DFT results

Pt7Pd (Fm-3m) was studied in optB86b-vdW, where its density of states N(E) averaged over approximately EF ± 0.4 eV equals 1.562 states/eV per atom.
Nb substituting for Ti (site 1 of 3) in Ti3TaAl8 (Amm2) (1 in 9) was studied in N12, where its density of states N(E) averaged over approximately EF ± 0.4 eV equals 0.438 states/eV per atom.
Within DFT-HSE06, arsenic incorporated on the antimony sublattice (As_Sb) in Y2SbTe (P4/mmm, #123) (1 out of 8) (remark: doubtful) is found to have a density of states N(E) averaged over approximately EF ± 0.4 eV of 0.301 states/eV per atom.
Within DFT-PBEsol, neutral zirconium on the aluminum site (Zr_Al) in Zr2AlC (R-3m, #166) (supercell size: 28 atoms) is found to have a density of states N(E) averaged over approximately EF ± 0.4 eV of 0.526 states/eV per atom.
Within r2SCAN+SOC, a neutral indium vacancy (V_In) (site 1 of 3) in Sc3In5 (Cmmm, #65) (supercell size: 32 atoms) is found to have a density of states N(E) averaged over approximately EF ± 0.4 eV of 0.599 states/eV per atom.
Within DFT-r2SCAN, neutral vanadium on the molybdenum site (site 2 of 3) in V3Mo5N8 (P-3m1, #164) (supercell size: 32 atoms) is found to have a density of states N(E) averaged over approximately EF ± 0.4 eV of 0.479 states/eV per atom.
Within DFT-PBEsol, a neutral calcium vacancy (V_Ca) in Ca2Pd2Cu (Immm, #71) (supercell size: 30 atoms) is found to have a density of states N(E) averaged over approximately EF ± 0.4 eV of 0.367 states/eV per atom.
CoIrF6 (R-3, #148) was studied in DFT-PBEsol, where its density of states N(E) averaged over approximately EF ± 0.4 eV equals 0.776 states/eV per atom, its near-EF spin polarization equals -55.87 % and its max. atomic spin moment ms equals 2.743 Bohr magnetons.
Within r2SCAN+SOC, antimony incorporated on the phosphorus sublattice (Sb_P) in BaIrP (P2_13, #198) (1 out of 16) is found to have a density of states N(E) averaged over approximately EF ± 0.4 eV of 0.314 states/eV per atom.
A neutral tantalum vacancy (V_Ta) (6-fold site) in Ba2Ta5O9 (P4/mmm, #123) (supercell size: 32 atoms) was studied in r2SCAN-L, where its density of states N(E) averaged over approximately EF ± 0.4 eV equals 0.135 states/eV per atom.
TaAu4 (I4/mmm, #139) was studied in DFT-PBEsol, where its density of states N(E) averaged over approximately EF ± 0.4 eV equals 0.459 states/eV per atom.
A neutral gold vacancy (V_Au) (5-fold site) in La2RhAu3Zn4 (P-4m2, #115) (supercell size: 30 atoms) was studied in v2-sregTM, where its density of states N(E) averaged over approximately EF ± 0.4 eV equals 0.623 states/eV per atom.
Within DFT-PBEsol, HfAuAl (P63/mmc) is found to have a density of states N(E) averaged over approximately EF ± 0.4 eV of 0.650 states/eV per atom.
Within optB88-vdW, bismuth incorporated on the silicon sublattice (Bi_Si) in Sc5Si3 (P6_3/mcm, #193) (1 out of 12) is found to have a density of states N(E) averaged over approximately EF ± 0.4 eV of 0.723 states/eV per atom.
A neutral gallium vacancy (V_Ga) (site 3 of 3) in Y2IrNi3Ga4 (P-4m2, #115) (supercell size: 30 atoms) was studied in DFT (LDA), where its density of states N(E) averaged over approximately EF ± 0.4 eV equals 0.634 states/eV per atom.
Silver incorporated on the zinc sublattice (Ag_Zn) (site 2 of 3) in Ca5Zn3 (Fmmm, #69) (1 out of 12) was studied in AM05, where its density of states N(E) averaged over approximately EF ± 0.4 eV equals 0.888 states/eV per atom.
A neutral zirconium vacancy (V_Zr) in ZrNiInSe3 (Cmcm, #63) (supercell size: 36 atoms) was studied in DFT-HSE06, where its density of states N(E) averaged over approximately EF ± 0.4 eV equals 0.416 states/eV per atom.
Within DFT-r2SCAN, neutral hydrogen at an interstitial site (H_i) in Mg2Ge (P31m, #157) (supercell size: 27 atoms) is found to have a density of states N(E) averaged over approximately EF ± 0.4 eV of 0.173 states/eV per atom.
Within DFT-HSE06, neutral titanium on the aluminum site (Ti_Al) in TiAl3 (P6_3/mmc, #194) (supercell size: 48 atoms) is found to have a density of states N(E) averaged over approximately EF ± 0.4 eV of 0.389 states/eV per atom.
Within DFT-r2SCAN, MnPt2Al4 (R-3m) is found to have a density of states N(E) averaged over approximately EF ± 0.4 eV of 0.320 states/eV per atom, a near-EF spin polarization of 2.55 % and a max. atomic spin moment ms of 3.662 Bohr magnetons.
Within DFT-PBEsol, a neutral gallium vacancy (V_Ga) (site 3 of 3) in Mg2PdGa8 (P4/mmm, #123) (supercell size: 33 atoms) is found to have a density of states N(E) averaged over approximately EF ± 0.4 eV of 0.363 states/eV per atom.
SrCa3Zn8 (Cm, #8) was studied in DFT (LDA), where its density of states N(E) averaged over approximately EF ± 0.4 eV equals 0.547 states/eV per atom.
Tellurium incorporated on the selenium sublattice (Te_Se) in B1 ScSe (1 out of 16) was studied in DFT-r2SCAN, where its density of states N(E) averaged over approximately EF ± 0.4 eV equals 0.628 states/eV per atom.
Within vdW-DF2, As substituting for S (site 2 of 7) in Hf2Nb2S7Te (Cm) (1 in 14) is found to have a density of states N(E) averaged over approximately EF ± 0.4 eV of 0.452 states/eV per atom.
Within DFT-HSE06, TiV2WSi8 (P2) is found to have a density of states N(E) averaged over approximately EF ± 0.4 eV of 0.262 states/eV per atom.
Within DFT-r2SCAN, neutral fluorine at an interstitial site (F_i) in Si5C (Cmc2_1, #36) (supercell size: 60 atoms) is found to have a density of states N(E) averaged over approximately EF ± 0.4 eV of 0.084 states/eV per atom.
Within r2SCAN+rVV10, CoPdSi (P4/nmm, #129) is found to have a density of states N(E) averaged over approximately EF ± 0.4 eV of 0.786 states/eV per atom.
Within DFT-r2SCAN, Cd substituting for In (site 1 of 3) in Au4In7Bi (P-43m) (1 in 14) is found to have a density of states N(E) averaged over approximately EF ± 0.4 eV of 0.325 states/eV per atom.
Within r2SCAN+SOC, arsenic incorporated on the germanium sublattice (As_Ge) in PtNi3GeSi3 (R3, #146) (1 out of 4) (remark: doubtful: the average over energy may be far from the value at the Fermi level itself, and can even change the other way) is found to have a density of states N(E) averaged over approximately EF ± 0.4 eV of 0.370 states/eV per atom.
Within DFT-HSE06, V3Cu2 (I4/mmm, #139) is found to have a density of states N(E) averaged over approximately EF ± 0.4 eV of 0.510 states/eV per atom.
PtPd3Te8 (P-3m1, #164) was studied in DFT-PBEsol, where its density of states N(E) averaged over approximately EF ± 0.4 eV equals 0.451 states/eV per atom.
Within DFT (LDA), aluminum incorporated on the tin sublattice (Al_Sn) in Zr5Sn3 (P6_3/mcm, #193) (1 out of 12) is found to have a density of states N(E) averaged over approximately EF ± 0.4 eV of 0.659 states/eV per atom.